First-principles data

Calculations on Al₂NP(112̄0) surface (P3m1) (10.5 Å thick layer) with r2SCAN meta-GGA yield an ionization potential of 5.2 eV.

Calculations on the (100) surface plane of cassiterite (SnO₂) (11.9 Å thick layer) with HSE06 hybrid DFT yield an electron affinity of 6.2 eV. Experimentally, SnO2 (P42/mnm) has an electron affinity of 4.3 eV.